Formula	Space group	Case	Method	Remark	Result
tetragonal ordered Hf0.5Ti0.5NiCuIn	I-4, No. 82	-	MACE-MPA-0 (machine-learned potential)	-	formation energy -0.2 eV/atom
H4Pb2CuO4I2	P4mm	-	SevenNet-l3i5 (machine-learned potential)	-	elastic constant C44 6.23 GPa; Poisson's ratio (Hill average) 0.315; longitudinal speed of sound in a polycrystal 2.645 km/s; transverse speed of sound in a polycrystal 1.375 km/s; elastic Debye temperature 173.7 K
NiF3	Pm-3m	-	SOGGA	-	bulk modulus 110 GPa
monoclinic Sc2ZrTaN4	P2/m, No. 10	uniaxial strain ∥ [001]: +0.75%	r2SCAN	-	density of states within about 0.2 eV of the Fermi level 0.273 states/eV per atom; energy relative to the unstrained cell 0.722 meV/atom; uniaxial stress, positive in tension 2.962 GPa
cubic HfPdCuIn	F-43m, No. 216	-	HSE06	-	density of states within about 0.2 eV of the Fermi level 0.261 states/eV per atom; mean Fermi velocity 6.495 10⁵ m/s
Ti2NbNi3Cu3Al3	Imm2	-	PBEsol	-	calculated band gap 0.0 eV
monoclinic C13H10N4S5	C2, No. 5	-	DD-RSH-CAM	-	calculated band gap 1.5 eV
orthorhombic Nb2Pd3Pt3	Pmmm, No. 47	-	PBEsol	-	formation energy -0.6 eV/atom
tetragonal Cs2PbCl2At2	I4/mmm, No. 139	-	r2SCAN	-	density 5.013 g/cm³; mean distance to the nearest neighbour 3.245 Å; lattice constant a 5.725 Å; lattice constant c 19.48 Å; mean distance from the Pb site to its 4 nearest neighbours 2.863 Å
RbYIn2I6	R3	-	SevenNet-l3i5 (machine-learned potential)	doubtful: it relaxed to a cell whose proportions differ from the given one's by over 8%	shear modulus (Hill average) 1.89 GPa; Young's modulus (Hill average) 5.04 GPa; elastic constant C11 7.04 GPa; elastic constant C12 3.86 GPa; elastic constant C13 4.16 GPa; elastic constant C33 6.15 GPa
triclinic C4H4N2O3	P-1, No. 2	at 6 GPa	r2SCAN+D4	-	electron effective mass 1.59 m_e
monoclinic RbUO3Cl	P2_1/m, No. 11	uniaxial strain ∥ [100]: +2%	r2SCAN	-	lowest optical phonon at the zone centre (negative if imaginary) 38.89 cm⁻¹; mean electronic relative permittivity 3.299; long-wavelength refractive index (mean over directions) 1.816
rhombohedral CoPdSi4	R-3m, No. 166	-	PET-OMat-S (machine-learned potential)	-	lowest optical phonon at the zone centre (negative if imaginary) 82.11 cm⁻¹
monoclinic Te2O2SeS	Pm, No. 6	-	rev-vdW-DF2	doubtful: it relaxed to a cell whose proportions differ from the given one's by over 8%	calculated band gap 1.2 eV
cubic HfMnCoSn	F-43m, No. 216	lattice fixed to that of TiMnCoSn	PBEsol	-	density of states within about 0.2 eV of the Fermi level 0.228 states/eV per atom; mean Fermi velocity 1.706 10⁵ m/s; shear modulus (Hill average) 133.8 GPa; Young's modulus (Hill average) 344.3 GPa; elastic constant C11 439.4 GPa; elastic constant C12 183.9 GPa
CSi5	P3m1	-	r2SCAN	-	formation energy 0.3 eV/atom